Calculated properties

Crystal; Symmetry; System; Functional; Remark; Result
a-GeSe2; -; one N2 molecule, lowest-energy site in one cell, centered 3.28 Å from the nearest atom of the pristine glass, shortest contact N–Se 3.33 Å; r²SCAN on r²SCAN+rVV10 geometries; "not checked against measurements; a learned potential made the glass"; E_sol (vs. free gas, < 0 if bound) 0.09 eV
amorphous In-Ga-Zn-O (In:Ga:Zn = 2:1:3); -; O atom (bonded to 1 In and 3 Zn at 1.94 to 2.19 Å), non-defective cell, melt-quench realization 6; r²SCAN with semicore states; "such values missed their lab check; a learned potential made the glass"; NQCC C_Q for ¹⁷O 1.20 MHz
the reaction Hf(CH3O)(MeCp)2(NH)* → Hf(MeCp)2(NH)* + CH3O* on Hf/N-terminated HfN(100); -; -; r²SCAN+rVV10//rev-vdW-DF2; "this method puts whole depositions too far uphill; an adsorbate's ring lies on the surface, and has nearly left its metal"; surface reaction energy ΔE, each adsorbate in its own cell -0.34 eV
a-InGaO (In:Ga = 2:1); -; "Ga atom (bonded to 4 O; 3.18 Å from the defect) at interstitial H (charge -1; as H on metal; nearest metals In at 1.9 Å, In at 2.0 Å, In at 2.3 Å, Ga at 3.2 Å and In at 3.3 Å)"; LAK on r²SCAN geometries; "such values missed their lab check; a learned potential made the glass; usually not the lowest form at this charge"; NQCC C_Q for Ga-71 12.8 MHz
the transition state for diffusion of F into the Al/Rh-terminated RhAl(110) surface; -; the most weakly bound atom of an adsorbed layer of 10.6 F atoms/nm² (8 per cell), with the others left on the surface, between its most stable site on the surface and that 2.15 to 4.3 Å deep; rev-vdW-DF2; the layer reconstructs the surface, and other reconstructions may be lower; "height of F relative to the top atomic plane of the clean surface -1.68 Å; shortest F–Al distance 1.77 Å; shortest F–Rh distance 2.15 Å; nearest-neighbor F–F distance between this atom and the rest of the layer 4.17 Å; Bader charge on F -0.86 e"
non-crystalline InGaZnO4 formed by cooling at 3 kelvin per picosecond; -; "In atom (neighbours O at 2.04, 2.14, 2.28, 2.41 and 2.58 Å; H at 1.78 Å; nearest metal In at 3.14 Å; 1.78 Å from the defect) at an O vacancy with one H 3.6 Å away (charge -1; as H on metal; the missing O was bonded to 2 In and 1 Zn; the metals nearest to the vacant site are Zn at 1.4 Å, Ga at 1.5 Å, In at 2.4 Å, Zn at 2.9 Å and Zn at 3.5 Å)"; LAK ΔSCF on r²SCAN geometries; "not checked against measurements; a learned potential made the glass; metals trap two of the electrons, and in HSE06 such forms are almost never as stable as charge +1; without the cell's charged background, about 0.2 eV higher per unit of positive charge"; indium 3d core-level binding energy minus its mean value in the film without defects 0.23 eV
clean Ir(111); -; "Cl atom (bonded to 3 Ir of the surface; one of 2 alike) of the adsorbed product of the step WCl4* → WCl3* + Cl* (earlier: WCl5 dissociates at its bond to Cl), 0.98 nm⁻² coverage"; PBEsol ΔSCF on r²SCAN+rVV10 geometries; "its lab check passed, but had no case like this; the product may have lower forms"; Cl 2p3/2 core-level binding energy (CLBE, Fermi-level reference, aligned to one measured peak) 198.74 eV
Mo3Al; Pm-3n; free-standing 1.18 nm thick (100) film, 9 atomic layers thick, with two Al/Mo-terminated surfaces; PBEsol on rescaled r²SCAN geometries; this method missed its lab check on elements' work functions; WF 4.72 eV
Au_W substitutional defect in amorphous Ta40W35Si25; -; averaged over sites; PBEsol on r²SCAN geometries; "not checked against measurements; a learned potential made the glass; only 2 sites gave a value"; E_sub (vs. bulk Au and bulk W) 0.23 eV
shorted FeCAP made of (001)-oriented Pca21 HfO2 and (111)-oriented, titanium-terminated TiN electrodes; -; 8 cation planes thick, rock-salt TiN strained to fit the film, abrupt single-domain model, polarization counted from cubic fluorite, with 1/2 O added and 1/2 H added for each outermost cation at its top interface; PBEsol on r²SCAN+rVV10 geometries; not checked against measurements; "average electron barrier of the two contacts, poled up minus poled down -0.05 eV; ΔE (Pup state minus P_down state) -0.34 J m⁻²"
beta-gallium(III) oxide; -; substitutional Fe on the Ga site paired with substitutional C on the O site, charge +3, spin 2, on the Ga site with 6 O at a mean 2.00 Å and the O site with 3 Ga at a mean 1.87 Å, about Cs symmetry, nucleus: Fe with 3 O at 1.97 to 2.15 Å and 1 C at 2.49 Å, part of the defect and with the most spin; PBEsol on HSE06 geometries; -; net unpaired spin inside the atomic Voronoi polyhedron 3.442 electrons
interstitial C near the interface of nitrided SiO2 on the polar faces of 4H-SiC; -; 1.8 Å into the amorphous SiO2 from interface 1, the Si face, (0001), of 4H-SiC against nitrided SiO2, bonded to 1 C + 1 H at charge +2, bonded to 1 C + 2 Si at charge -2, Fermi level at the VBM of 4H-SiC, against graphite; HISS; "one site in one model; its rebonding leaves an atom further out short of a bond; the defect moves or rebonds away from this site; not converged with the cell's size; not checked against measurements"; formation energy for a defect charge of +2 -1.58 eV
adsorbed H2O + adsorbed I → adsorbed HI + adsorbed OH on Al-terminated NiAl(100); -; -; harmonic transition-state theory on rev-vdW-DF2; "this method missed its lab check on barriers; no saddle was found on the path"; log10 of the reverse rate constant in s⁻¹ at 300 °C, per site at unit coverages 13.0
amorphous In-Ga-Zn-O (In:Ga:Zn = 3:1:1); -; O atom (bonded to 2 In, 1 Ga and 1 Zn at 1.85 to 2.25 Å), non-defective cell, melt-quench realization 8; r²SCAN with semicore states; "such values missed their lab check; a learned potential made the glass"; NQCC C_Q for ¹⁷O 2.65 MHz
CH3N(CH3)CH2C(CH3)O adspecies on the Al termination of Ni2Al3(10-11); -; -; detailed balance with unit sticking on rev-vdW-DF2; this method missed its lab check on binding energies; "log10(k_des/s⁻¹) at 200 °C -12.5; log10(k_des/s⁻¹) at 300 °C -6.8; log10(k_des/s⁻¹) at 400 °C -2.8"
the reaction MoO(OH)Cl2* + H* → MoOCl2* + H2O* on Si-terminated Mo5Si3(110); -; -; harmonic transition-state theory on RPBE//rev-vdW-DF2; "close to its periodic image, so may depend on the cell's size; the barrier may be far too high, as the path may not begin at the reactant's lowest pose; only an estimate, as no saddle converged"; log10 of the reverse rate constant in s⁻¹ at 300 °C, per site at unit coverages 4.2
ZrF4 bulk phase; C2/c; etch reaction ZrF4(s) + N2H4(g) → ZrF4(N2H4)(g); RPBE//r²SCAN+rVV10; only r2SCAN+rVV10 has a lab check's verdict; total reaction energy per atom removed -0.28 eV
aqueous oxidation of the Ge-Ge bond of GeH-Ge at a corner of a ten-atom cage cut from germanium and capped with H, as on a (111) face (a cluster model of germanium) by H2O2; -; one-step oxidation, [etchant] = 1 M, 3 extra explicit H2O; B3LYP-D4/C-PCM; "this method missed its lab check; B3LYP-D4 and ωB97M-V disagree, so the saddle may be misplaced; ωB97M-V's barriers for Ge and SiGe are far above those from measured etch rates"; increase in Gibbs energy at 25 °C across the pair of points setting the barrier in ωB97M-V 139.5 kJ/mol
HfSiO4; I41/amd; vacancy of Si, charge +2, spin 2, about Cs symmetry, nucleus: Hf with 8 O at 2.06 to 2.30 Å, 4.68 Å from the atom with the most spin; DD-PBE0 on HSE06 geometries; "a lower, rearranged state exists; the state is in doubt; the isotropic part lacks core polarization"; "isotropic component of the ¹⁷⁷Hf hyperfine tensor -7.76 MHz; dipolar ¹⁷⁷Hf hyperfine coupling constant T (A∥ = a_iso + 2T) 0.25 MHz"
clean GaAs(110) surface; -; W atom (bonded to 6 F, and to As of the surface) of intact adsorbed WF6, 0.74 nm⁻² coverage; r²SCAN ΔSCF on r²SCAN+rVV10 geometries; "not checked against measurements; less sure for a transition metal in a compound"; W 4f7/2 BE shift, initial-state part (reference: W bonded to 6 F in gas-phase WF6) -1.07 eV
Sc- and V-codoped o-Hf0.5Zr0.5O2 (Pca2₁), Sc at 9.38% and V at 9.38% of the cation sublattice; -; unstressed, disorder represented by a single Hf13Zr13Sc3V3O64 quasirandom cell; LDA; not checked against measurements; average high-frequency dielectric constant ε∞ 5.78
gaseous SiF2I2; -; name: difluorodiiodosilane; G0W0@ωB97X-D3(BJ)//ωB97X-D3(BJ); -; "binding energy of occupied level 7, counted from the highest, with levels of like energy grouped 15.9 eV; binding energy of occupied level 8, counted from the highest, with levels of like energy grouped 16.3 eV; binding energy of occupied level 9, counted from the highest, with levels of like energy grouped 17.1 eV; binding energy of occupied level 10, counted from the highest, with levels of like energy grouped 18.1 eV; binding energy of occupied level 11, counted from the highest, with levels of like energy grouped 19.6 eV"
aqueous W-O scission with H3PO4 as the etching species (WO2(OH)-OWO2OH cluster for WO3); -; 6 added explicit waters, c(etchant) = 1 mol/L, via initial addition of the new group to the metal; ωB97M-V/C-PCM//B3LYP-D4; "this method missed its lab check; the vibrations don't confirm a saddle; includes the metal's uptake of water; the metal may hold too few waters; forms with a further bridge, which can be much lower, were left out"; relative free energy of TS2 at 25 °C (W-O cleavage, separated reactants taken as zero) -44.2 kJ/mol
α-In2Se3-type monolayer AlGaTe3 (Te-Al-Te-Ga-Te, bottom to top); -; the polar form is the one with its fourfold metal below, lowest form kept from a search in a 1×1 cell, on the polar form's lattice, space group Cm; r²SCAN+rVV10; "not checked against measurements; the gap closes away from the polar form, so it's sensitive to the k-mesh; the polar form is unstable; only roughly relaxed, and may have returned to the polar or another known form"; E − E_polar -282.00 meV per 5-atom cell